[ωB97M-V/SMD//B3LYP-D4] second transition state in the aqueous cleavage of the Ge-Ge bond of GeH(OH)2-GeH3 (a cluster model of germanium) by HF2⁻ with NH4⁺, 3 further explicit waters, etchant at 1 mol/L, its parts already together, associative path; at this point: Ge-Ge breaks: WBI(Ge–Ge_leaving) = 0.14, central Ge atomic charge (IAO) = 1.50 e, charge of the departing Ge atom in the intrinsic atomic orbital basis = -0.36 e
[ωB97M-V/SMD//B3LYP-D4] Ge(OGeH3)2(GeH3)–GeH3 molecule in water, before any attack on the bond shown by the dash: WBI(Ge–Ge_leaving) = 0.93, central Ge atomic charge (IAO) = 0.91 e, charge of the departing Ge atom in the intrinsic atomic orbital basis = 0.26 e, HOMO energy level (E_HOMO) = -8.860 eV, LUMO level (possibly a diffuse orbital) = 0.987 eV
[ωB97M-V/SMD//B3LYP-D4] first intermediate in the aqueous cleavage of the Ge-Ge bond of Ge(GeH3)(OH)2-GeH3 (a cluster model of germanium) by OH⁻, 2 further explicit waters, etchant at 1 mol/L, associative path; at this point: adduct: WBI(Ge–Ge_leaving) = 0.92, central Ge atomic charge (IAO) = 0.95 e, charge of the departing Ge atom in the intrinsic atomic orbital basis = 0.22 e
[ωB97M-V/SMD//B3LYP-D4] first intermediate in the aqueous cleavage of the Ge-Ge bond of GeH2(OH)-GeH3 (a cluster model of germanium) by NH2O⁻, 3 further explicit waters, etchant at 1 mol/L, associative path; at this point: adduct: WBI(Ge–Ge_leaving) = 0.95, central Ge atomic charge (IAO) = 0.70 e, charge of the departing Ge atom in the intrinsic atomic orbital basis = 0.21 e